Computed values

r²SCAN run on a-InGaO (In:Ga = 1:5), O atom (bonded to 3 Ga; 3.98 Å from the defect) at interstitial H (charge +1; as a hydroxyl; nearest metals Ga at 2.4 Å, Ga at 2.5 Å, In at 2.5 Å, Ga at 2.7 Å and Ga at 3.3 Å) (remark: such values missed their lab check; a learned potential made the glass) finished: quadrupole coupling C_Q of ¹⁷O = 4.65 MHz, field-gradient asymmetry η = 0.27
LAK on r²SCAN geometries run on amorphous indium gallium zinc oxide with an atomic ratio of In:Ga:Zn = 5:1:3, O atom (bonded to 4 In; 3.68 Å from the defect) at interstitial H (charge +1; as a hydroxyl; nearest metals In at 2.5 Å, Ga at 2.5 Å, Zn at 2.9 Å, In at 2.9 Å and In at 3.1 Å) (remark: such values missed their lab check; a learned potential made the glass; includes a lasting rearrangement of the glass) finished: quadrupole coupling C_Q of ¹⁷O = 3.36 MHz
r²SCAN with semicore states run on amorphous indium gallium zinc oxide with an atomic ratio of In:Ga:Zn = 3:2:1, O atom (bonded to 2 In and 2 Ga at 1.88 to 2.34 Å), quenched structure 7, no defects (remark: such values missed their lab check; a learned potential made the glass) finished: quadrupole coupling C_Q of ¹⁷O = 3.10 MHz
r²SCAN run on amorphous indium gallium zinc oxide with an atomic ratio of In:Ga:Zn = 2:1:3, O atom (bonded to 1 In, 1 Ga and 1 Zn; to 2 In, 1 Ga and 1 Zn without the defect; 2.83 Å from the defect) at an O vacancy (charge +2; the missing O was bonded to 1 Ga and 3 Zn; nearest metals Zn at 2.3 Å, Zn at 2.4 Å, Zn at 2.6 Å, Ga at 3.0 Å and Zn at 3.4 Å) (remark: such values missed their lab check; a learned potential made the glass) finished: quadrupole coupling C_Q of ¹⁷O = 5.27 MHz, field-gradient asymmetry η = 0.57